Simulation summary

* surface reaction CH3CHC(O)CHC(ads) + O(ads) → CH3CC(O)CHC(ads) + OH(ads) on Ru(0001): RPBE//rev-vdW-DF2 (remark: not checked against measurements) reaction energy at infinite separation of the adsorbed species 0.75 eV
* the reaction C6H6* → CHCHCHCHCHCH* on Cu(111): optB88-vdW//rev-vdW-DF2 (remark: not checked against measurements) reaction energy at infinite separation of the adsorbed species 2.20 eV
* the reaction Me-amd* → CH3CNCH3* + CH3N* on Ni/Si-terminated NiSi(111), Me-amd: N,N'-dimethylacetamidinate: RPBE//rev-vdW-DF2 (remark: not checked against measurements) reaction energy at infinite separation of the adsorbed species -0.49 eV
* surface decomposition of AlHF2* to AlHF* + F* on the Al termination of RuAl(100): r2SCAN+rVV10//rev-vdW-DF2 (remark: this method puts whole depositions too far uphill) reaction energy at infinite separation of the adsorbed species 0.82 eV
* splitting of CH2CHCH* into C2H2* and CH2* on the CoSi2(111) surface with silicon as the outermost layer: RPBE//rev-vdW-DF2 (remark: not checked against measurements) reaction energy at infinite separation of the adsorbed species 0.08 eV
* surface reaction Si2Cl6(ads) → SiCl2SiCl3(ads) + Cl(ads) on C49-TiSi2(021) with Si termination (lattice parameters a < c < b): rev-vdW-DF2 (remark: not checked against measurements) reaction energy at infinite separation of the adsorbed species -1.21 eV
* amorphous WO3 with 4.1 OH per nm² (a model of tungsten's native oxide), reaction Si(nPr)(OMe)3 → Si(nPr)(OMe)2* + OMe* (Si(nPr)(OMe)3 = trimethoxy(propyl)silane), 1.46 nm² cell: r2SCAN+rVV10 (remark: not checked against measurements; one patch of a glass that a learned potential made) E(adsorbed products) − E(separated reactants) -1.35 eV
* dissociation of adsorbed SiCl2I into adsorbed SiClI and an adsorbed Cl atom on Ni-terminated δ-Ni2Si(100) (axes b < a < c): optB88-vdW//rev-vdW-DF2 (remark: not checked against measurements; a bond is so stretched that an adsorbate may be little more than its pieces; an adsorbate has partly split) reaction energy at infinite separation of the adsorbed species -0.15 eV
* surface reaction CHCHCHCHC(ads) + O(ads) → CCHCHCHC(ads) + OH(ads) on Ir(111): RPBE//rev-vdW-DF2 (remark: not checked against measurements) reaction energy at infinite separation of the adsorbed species -0.05 eV
* decomposition of chemisorbed or physisorbed OSiO to surface-bound SiO and O on Al/Sc-terminated Al3Sc(111): optB88-vdW//rev-vdW-DF2 (remark: not checked against measurements) reaction energy at infinite separation of the adsorbed species -0.24 eV
* surface decomposition of CH3C(CH3)O* to CH3CCH3* + O* on the Al termination of Al3Ti(110): RPBE//rev-vdW-DF2 (remark: not checked against measurements) reaction energy at infinite separation of the adsorbed species -1.22 eV
* reaction Mo(PhEt)2* → Mo(cyclo[C(CHCH3)CHCHCHCHCH])(PhEt)* + H* on Mo(110) precovered with 9.1 O per nm², 1.75 nm² cell, PhEt: ethylbenzene: RPBE//rev-vdW-DF2 (remark: this method puts whole depositions too far uphill; includes a transfer of charge that depends on the cell, and is probably overstated) reaction energy at infinite separation of the adsorbed species 0.73 eV
* reaction Al(CH3)* → Al* + CH3* on Al/Ni-terminated NiAl(110) precovered with 12.8 Al per nm², 0.94 nm² of surface per periodic cell: r2SCAN+rVV10//rev-vdW-DF2 (remark: this method puts whole depositions too far uphill; the surface itself rearranges) reaction energy at infinite separation of the adsorbed species 0.40 eV
* the reaction HI* → H* + I* on Co/Si-terminated CoSi(100): r2SCAN+rVV10//rev-vdW-DF2 (remark: not checked against measurements; the slab's lower magnetic state isn't used) reaction energy at infinite separation of the adsorbed species -1.12 eV
* W(OH)* → WO* + H* on W(110): optB88-vdW//rev-vdW-DF2 (remark: this method puts whole depositions too far uphill) reaction energy at infinite separation of the adsorbed species -0.61 eV
* fluorine-modified bixbyite In2O3(111) with bridging fluorine at an areal density of 3.4 atoms/nm², etch step *InF + *O + HF(g) + H2O(g) → *InF-F + *O-H + H2O(g) (HF splitting its H-F bond over InF and O, with H2O as the proton's relay), at a site with one In that starts bonded to O at 2.15, O at 2.16, O at 2.20, O at 2.25, O at 2.27 and F at 2.28 Å, 1.78 nm² cell: RPBE//r2SCAN+rVV10 (remark: not checked against measurements; other bonds change too; the path is probably at a poor site; the product isn't quite the equation's) ΣE(isolated products) − ΣE(isolated reactants) -0.47 eV, ΔE_rxn from isolated reactants to adsorbed products (before desorption) -0.74 eV, energy required to desorb the volatile reaction product 0.26 eV